DFT results

## Heusler UNi2In, (110) surface plane, slab thickness = 6.8 Å
GGA-PBEsol results
magnetic moment: 0.42 μ_B/atom

## Rh6CoPt2, (100) slab, thickness ≈ 11 Å, indices referred to the ordered cell, Cu substituted for the outermost Rh
r²SCAN results
magnetic moment: 0.65 μ_B/atom

## ZrNbMn4 [P-3m1]
LAK results
magnetic moment: 1.65 μ_B/atom

## CeGa2 [P6/mmm], (11-20) surface, 8.4 Å film
GGA-PBEsol results
magnetic moment: 0.25 μ_B/atom

## K3ReH6 [Fm-3m], (110) surface, 9.0 Å film
GGA-PBEsol results
magnetic moment: 0.07 μ_B/atom

## NdCuSi [P63/mmc]
PBEsol+U+D3(BJ) results
magnetic moment: 1.03 μ_B/atom

## IrIn2BiO8 [Cmmm]
HSE results
remark: not the ground state
magnetic moment: 0.17 μ_B/atom

## RuNi5 [Pmmn]
GGA-PBEsol results
magnetic moment: 0.43 μ_B/atom